1. NaAgRuBr₆ (P3̄1c): r2SCAN+rVV10 shortest Ru–Br distance 2.50 Å, shortest Ag–Br distance 2.83 Å, shortest Na–Br distance 2.84 Å
2. SrMgSnSe₄ (Fdd2): r2SCAN+rVV10 m*_h,∥c 0.78 m0, hole effective mass along the b axis 1.9 m0, m*_h,a 2.2 m0
3. Hf₂ZrRu₅B₂ (P4/mbm): DFT (r2SCAN) principal component of the electric field gradient at the hafnium site 5.90 ×10²¹ V/m², EFG asymmetry (Hf) 0.50, unsigned quadrupole coupling constant (QCC) of Hf 481 MHz, highest pure quadrupole resonance frequency of hafnium 100 MHz, principal component of the electric field gradient at the zirconium site -0.22 ×10²¹ V/m², EFG asymmetry (Zr) 0.00
4. Na₄Ni₅(PO₄)₂(P₂O₇)₂ (P2₁/c): r2SCAN+U shifted to the HSE06 gap direct absorption onset at α = 1 μm⁻¹ 5.48 eV, calculated onset energy in excess of the band gap E_g 0.29 eV, direct absorption onset at α = 10 μm⁻¹ 5.77 eV, absorption coefficient at 589 nm from direct transitions 0.00 per μm, ideal solar cell efficiency for a 0.5 μm thick absorber with direct absorption only 0.0 %